2D heterostructure Bi₂Se₃/In2Se3-oct by r²SCAN+rVV10 with HSE06 band edges → conduction-band edge of Bi₂Se₃ above that of In₂Se₃-oct -0.198 eV
MnSO4 (Cmcm) by r²SCAN + spin-orbit coupling → magnetocrystalline anisotropy K 0.052 MJ/m³, MCA energy 0.024 meV per magnetic atom
kurgantaite SrCaB₅O₉Cl·H₂O, at a temperature of 300 K by r²SCAN → heat-capacity-weighted anharmonic linewidth-to-frequency ratio in percent 2.9
amorphous Ti₀.₉Y₀.₁O₁.₉₅ in contact with GaN by r²SCAN with hybrid band edges (remark: a learned potential made the glass; this method missed its lab check) → hole injection barrier 0.999 eV
Pd3Au3Zn2 (P-62m), 197Au Mössbauer spectrum by r²SCAN → gold quadrupole splitting Δ -0.72 mm/s, electric field gradient V_zz at Au -6.82 ×10²¹ V/m², quadrupole asymmetry parameter for gold 0.06
CaIrF₆ (C2/m) by r²SCAN+rVV10 → computed E_g (with SOC) 0.83 eV
VPdPtAu (P4mm) by r²SCAN → quadrupole asymmetry parameter for vanadium 0.18
Pd₈PtAu₃ (P1̄) by r²SCAN → electric field gradient V_zz at Pt -5.60 ×10²¹ V/m², quadrupole asymmetry parameter for platinum 0.07
Mg6IrZn5 (P2/m), 193Ir Mössbauer spectrum by r²SCAN → iridium quadrupole splitting Δ -1.13 mm/s, electric field gradient V_zz at Ir -7.04 ×10²¹ V/m², quadrupole asymmetry parameter for iridium 0.50
3R-MoSe₂ (R3m), Se hopping between interstitial positions, path: the easiest by r²SCAN+rVV10 on a learned potential's paths → migration barrier 0.29 eV
Ruddlesden–Popper Sr₃Ti₂O₇, interstitial Ti (Tiᵢ), at the chemical potential limit most favorable to the defect by r²SCAN with HSE06 band edges (remark: further charges may be stable) → defect formation energy E^f for a mid-gap Fermi level -3.90 eV
PbTiO3 (C2/c), Cl on O's site, site 8f at 0.14 0.22 0.85, in the growth that favours it most by r²SCAN with HSE06 band edges → defect formation energy E^f for a mid-gap Fermi level 0.43 eV
Ba₃InN (P1̄) by r²SCAN+rVV10 → ρλ figure of merit along the worst transport axis 386 ×10⁻¹⁶ Ω m²
KH3F4 (R-3c), holes by HSE06 + spin-orbit coupling (remark: The holes are so heavy that they may hop rather than move in bands, which the calculation assumes) → absolute Seebeck coefficient S(T = 300 K) at doping level N = 1e+18 cm⁻³ 872 μV/K, absolute Seebeck coefficient S(T = 300 K) at doping level N = 1e+19 cm⁻³ 674 μV/K, absolute Seebeck coefficient S(T = 300 K) at doping level N = 1e+20 cm⁻³ 475 μV/K, absolute Seebeck coefficient S(T = 300 K) at doping level N = 1e+21 cm⁻³ 278 μV/K
Ca₃W₂N₆ (I4/mmm) by HSE06 + spin-orbit coupling → undoped Seebeck coefficient α at 300 K (scattering rate ∝ DOS) -6 μV/K
InF3 (R-3c), holes by HSE06 + spin-orbit coupling → (PF/τ)_max (600 K) 38 ×10¹⁰ W/(m K² s), (PF/τ)_max (900 K) 35 ×10¹⁰ W/(m K² s)
Bi₂TeI (R3̄m), holes in the valence band by HSE06 + spin-orbit coupling → absolute Seebeck coefficient S(T = 300 K) at doping level N = 1e+21 cm⁻³ -1 μV/K
Zr₃IrAu₂Al₃ (P6̄2m), Au-197 Moessbauer spectrometry by r²SCAN → gold quadrupole splitting Δ -0.93 mm/s, electric field gradient V_zz at Au -8.73 ×10²¹ V/m², quadrupole asymmetry parameter for gold 0.00
PbGdAuTe₃ (Cmcm), Au-197 Moessbauer spectrometry by r²SCAN+rVV10 → gold quadrupole splitting Δ 0.68 mm/s, electric field gradient V_zz at Au 5.85 ×10²¹ V/m², quadrupole asymmetry parameter for gold 0.75
TiVCrFe (P4mm) by r²SCAN + spin-orbit coupling → μ_orb of Ti (spins ∥ c) -0.011 Bohr magnetons, μ_orb of Cr (spins ∥ c) -0.007 Bohr magnetons, μ_orb of Fe (spins ∥ c) 0.041 Bohr magnetons, orbital moment of Ti for a-axis magnetisation -0.012 Bohr magnetons
Hf₃N₄ (C2/m), substitutional Co impurity at the Hf site (Co_Hf), 4i site at (0.23, 0, 0.73), under the growth conditions most favorable for the defect by r²SCAN with HSE06 band edges (remark: further charges may be stable) → charge-state +3 formation energy (E_F at the VB maximum) 2.18 eV
beta-TeO₃, Cu interstitial defect (Cuᵢ), μ_i fixed by the host's decomposition phases by r²SCAN with HSE06 band edges (remark: further charges may be stable) → defect formation energy E^f for a mid-gap Fermi level -0.39 eV
GeSb₂Te₄(0001)/IrF₃(011̄2) interface by r²SCAN+rVV10 with HSE06 band edges (remark: this method missed its lab check) → conduction-band edge of GeSb₂Te₄ above that of IrF₃ -1.98 eV
Pd₆AuAl (P4/mmm) by r²SCAN → electric field gradient V_zz at Au 2.40 ×10²¹ V/m², quadrupole asymmetry parameter for gold 0.00, magnitude of the Au quadrupole coupling constant 31.8 MHz, highest zero-field quadrupole resonance frequency of the Au nuclei 15.9 MHz